DFT results

We ran LC-ωPBE-D3(BJ)/SMD//B3LYP-D4 with no outer waters on the aqueous conversion of [Cu(C7H6N2)(H2O)2]⁺ (distorted T-shaped, singlet, ligand bound by 1 ring N, protonated at ring N) to [Cu(C7H6N2)(H2O)3]⁺ (tetrahedral, singlet, ligand bound by 1 ring N, protonated at ring N) (balanced by liquid water; ligand, in any protonation state: benzimidazole) (remark: not checked against measurements) and found that its standard ΔG at 25 °C is 17.4 kJ/mol.